GeTe [R3m] (polar rhombohedral structure, in uniaxial strain normal to (0001), lateral lattice held) was studied in r²SCAN, where its smallest Christoffel matrix eigenvalue ρv² over all directions at 13.5% tensile strain equals 0.1 GPa.